Pm-3m ZrIr3(110) deposited on Pna2_1 CdP2(100) by r2SCAN+rVV10 with HSE06 band edges (remark: this method failed a lab check: a barrier's change between two metals on one substrate) → Φ_Bn 0.93 eV, Φ_Bp 1.19 eV
In(101) on CaMoO4(001) (scheelite structure) by r2SCAN+rVV10 with HSE06 band edges → Φ_Bn 0.51 eV
P4/mmm TiAl(110) deposited on Fd-3m MgAl2O4(100) by r2SCAN+rVV10 with HSE06 band edges (remark: this method failed a lab check: a barrier's change between two metals on one substrate) → Φ_Bn 2.63 eV, Φ_Bp 4.64 eV
P6_3/mmc Ti2GaN(0001) deposited on Cc Ga2Se3(010) by r2SCAN+rVV10 with HSE06 band edges (remark: this method failed a lab check: a barrier's change between two metals on one substrate) → Φ_Bn 0.70 eV, Φ_Bp 1.35 eV
Pnma TiB(001) on P3121 Te(10-10) by r2SCAN+rVV10 with HSE06 band edges (remark: this method failed a lab check: a barrier's change between two metals on one substrate) → Φ_Bn 0.28 eV, Φ_Bp 0.13 eV
Pt3Sn/4H-SiC(0001) metal-semiconductor junction by r2SCAN with HSE06 band edges (remark: this method failed its lab check) → Φ_Bn 1.83 eV, Φ_Bp 1.31 eV
SrVO3/Si(110) metal-semiconductor junction by r2SCAN with HSE06 band edges (remark: this method failed its lab check) → Φ_Bn 0.40 eV, Φ_Bp 0.72 eV
R-3m Y2C(10-14) on Pnma SrY2O4(001) by r2SCAN+rVV10 with HSE06 band edges (remark: this method failed a lab check: a barrier's change between two metals on one substrate) → Φ_Bn 0.73 eV, Φ_Bp 4.57 eV
PtGa2/Ge(111) metal-semiconductor junction by r2SCAN with HSE06 band edges (remark: this method failed its lab check) → Φ_Bn 0.56 eV, Φ_Bp 0.10 eV
substitutional Nb on the Ti site at the C49-TiSi2(010)/Si0.5Ge0.5(001) interface, sheet concentration of 1.62×10¹⁴ atoms/cm² by r2SCAN (remark: an idealized interface; this method failed its lab check) → Schottky barrier height for electrons, φ_Bn 0.40 eV, Schottky barrier height for holes 0.19 eV
Cd(10-10)/WSe2 monolayer contact by r2SCAN+rVV10 with HSE06 band edges (remark: this method failed a lab check: a barrier's change between two contacts, against spectra) → Φ_Bn 0.658 eV, Φ_Bp 1.092 eV
Ir(111) deposited on CaMoO4(112) by r2SCAN+rVV10 with HSE06 band edges → Φ_Bn 1.18 eV
Au/GaAs(001) metal-semiconductor junction by r2SCAN with HSE06 band edges (remark: this method failed a lab check: a barrier's change between two contacts on one III–V crystal; this method failed a lab check: a barrier's change between two nitrides or other such compounds on Si or Ge) → Φ_Bn 0.76 eV, Φ_Bp 0.47 eV; vs observed: Au on GaAs: Schottky barrier for electrons 0.88 eV (single crystal, (110) face, in situ cleaved, n-type, IV), Schottky barrier for holes 0.42 eV (300 K, vacuum cleaved, photoresponse)
amorphous Ti0.9Nb0.1O2.05 on GaN by r2SCAN with hybrid band edges (remark: a learned potential made the glass; this method failed a lab check: barrier for electrons) → CBO (Ti0.9Nb0.1O2.05 − GaN) 0.612 eV
Er5Ga3/AlN(0001) metal-semiconductor junction by r2SCAN with HSE06 band edges (remark: this method failed its lab check; 4f levels left out) → Φ_Bn 2.45 eV, Φ_Bp 3.16 eV
Pm-3m Pd3Sn(110) deposited on P2_1/c Ba3As14(010) by r2SCAN+rVV10 with HSE06 band edges (remark: this method failed a lab check: a barrier's change between two metals on one substrate) → Φ_Bn 1.18 eV, Φ_Bp 0.58 eV
Sb(0001) on SrHfO3(001) (orthorhombic perovskite structure) by r2SCAN+rVV10 with HSE06 band edges → Φ_Bn 2.19 eV
CaAl2/AlN(0001) metal-semiconductor junction by r2SCAN with HSE06 band edges (remark: this method failed its lab check) → Φ_Bn 2.16 eV, Φ_Bp 3.45 eV
In(101) deposited on BaF2(110) by r2SCAN+rVV10 with HSE06 band edges → Φ_Bn 3.10 eV
Zr in place of Ti at the interface of C54-TiSi2(111) on Si(001), 1.12×10¹⁴ per cm² by HSE06 (remark: an idealized interface; the same calculation in r2SCAN failed its lab check) → Schottky barrier height for electrons, φ_Bn 0.47 eV, Schottky barrier height for holes 0.68 eV
monolayer PtS2 on As(01-12) by r2SCAN+rVV10 with HSE06 band edges (remark: this method failed a lab check: a barrier's change between two contacts, against spectra) → Φ_Bn 0.59 eV, Φ_Bp 2.06 eV
PdH/Si(111) metal-semiconductor junction by r2SCAN with HSE06 band edges (remark: this method failed its lab check) → Φ_Bn 0.61 eV, Φ_Bp 0.51 eV
NbN(100)/MoSSe monolayer (Se side down) contact by r2SCAN+rVV10 with HSE06 band edges (remark: this method failed a lab check: a barrier's change between two contacts, against spectra) → Φ_Bn 0.352 eV, Φ_Bp 1.595 eV
Pm-3m NbIr3(111) deposited on P4_2/mnm TiO2(101) by r2SCAN+rVV10 with HSE06 band edges (remark: this method failed a lab check: a barrier's change between two metals on one substrate) → Φ_Bn 0.94 eV, Φ_Bp 2.43 eV
Ag/In2AsP(110) metal-semiconductor junction by r2SCAN with HSE06 band edges (remark: this method failed a lab check: a barrier's change between two contacts on one III–V crystal; this method failed a lab check: a barrier's change between two nitrides or other such compounds on Si or Ge) → Φ_Bn 0.11 eV, Φ_Bp 0.64 eV
P-6m2 WN(0001) deposited on R-3m Ba3As2O8(0001) by r2SCAN+rVV10 with HSE06 band edges (remark: this method failed a lab check: a barrier's change between two metals on one substrate) → Φ_Bn 0.25 eV, Φ_Bp 6.02 eV
YGe/c-BN(110) metal-semiconductor junction by r2SCAN with HSE06 band edges (remark: this method failed its lab check) → Φ_Bn 2.60 eV, Φ_Bp 3.18 eV
Hf(0001) deposited on MgO(001) by r2SCAN+rVV10 with HSE06 band edges → Φ_Bn 2.42 eV
Fm-3m DyH2(111) on F-43m CdSe(110) by r2SCAN+rVV10 with HSE06 band edges (remark: this method failed a lab check: a barrier's change between two metals on one substrate; 4f levels left out) → Φ_Bn -0.33 eV, Φ_Bp 1.72 eV
Y5Si3/Si(111) metal-semiconductor junction by r2SCAN with HSE06 band edges (remark: this method failed its lab check) → Φ_Bn 0.33 eV, Φ_Bp 0.79 eV
LaH2/Ge(001) metal-semiconductor junction by r2SCAN with HSE06 band edges (remark: this method failed its lab check) → Φ_Bn 0.26 eV, Φ_Bp 0.39 eV
Sn on InAlAs2(110) by r2SCAN with HSE06 band edges (remark: this method failed a lab check: a barrier's change between two contacts on one III–V crystal; this method failed a lab check: a barrier's change between two nitrides or other such compounds on Si or Ge) → Φ_Bn 0.56 eV, Φ_Bp 0.80 eV